Calculated properties

Boltzmann transport at a constant relaxation time (r2SCAN's bands fitted to HSE06's, with spin-orbit coupling) gives Hf2KS6Sb (C2/m, monoclinic) (temperature: 600, bands: hse06, doping: 21) a thermopower at 600 K for hole doping of 10²¹ cm⁻³ within the constant scattering time approximation of 108 μV K⁻¹, a hole conductivity effective mass at p = 10²¹ cm⁻³ and 600 K of 1.20 m_0, a complexity factor Nv*K* for p-type doping of 10²¹ carriers/cm³ at 600 K of 2.1, a power factor S²σ at optimal hole doping at 600 K for a relaxation time of 10 fs of 36.8 μW/(cm K²), a maximum p-type power factor along the best axis at 600 K (τ = 10 fs) of 56.2 μW/(cm K²) and a ratio of the maximum p-type power factor along the best axis to the worst-axis power factor at the same carrier concentration and 600 K of 257.9.